Calculated properties

Formula  System  Functional  Remark  Result
gaseous Ir(acac)⁻  quartet, anion of: (acetylacetonato)iridium  ωB97X-D3(BJ)  a ground state's spin is unsure  zero-point energy 3.011 eV
gaseous TaCl5(py)⁻  doublet, anion of: pentachloro(pyridine)tantalum  ωB97X-D3(BJ)  -  zero-point energy 2.655 eV
gaseous AuMe2  name: dimethylgold  ωB97X-D3(BJ)  -  zero-point energy 1.921 eV
gaseous TaH⁺  quartet, cation of: tantalum monohydride  ωB97X-D3(BJ)  -  zero-point energy 0.123 eV; harmonic vibrational wavenumber 1977 1/cm
gaseous Hf(O)H  name: hydridooxohafnium  ωB97X-D3(BJ)  -  zero-point energy 0.197 eV
gaseous AlMe(NHMe)⁻  singlet, anion of: methyl(methylamido)aluminium  ωB97X-D3(BJ)  -  zero-point energy 2.379 eV
gaseous SiMe2(NHtBu)⁺  singlet, cation of: (tert-butylamido)dimethylsilicon  ωB97X-D3(BJ)  -  zero-point energy 5.856 eV
gaseous PBr2⁺  singlet, cation of: phosphorus dibromide  ωB97X-D3(BJ)  -  zero-point energy 0.074 eV
gaseous OsMe4⁻  doublet, anion of: tetramethylosmium  ωB97X-D3(BJ)  -  zero-point energy 3.793 eV
gaseous Mo(NtBu)2(NH2)2⁺  doublet, cation of: diamidobis(tert-butylimido)molybdenum  ωB97X-D3(BJ)  -  zero-point energy 8.298 eV
gaseous ZrMeF3  name: trifluoro(methyl)zirconium  ωB97X-D3(BJ)  -  zero-point energy 1.103 eV; lowest harmonic vibrational frequency 65 1/cm; highest normal-mode frequency (harmonic) 3121 1/cm
gaseous GeO⁺  doublet, cation of: germanium monoxide  ωB97X-D3(BJ)  -  zero-point energy 0.048 eV; harmonic vibrational wavenumber 772 1/cm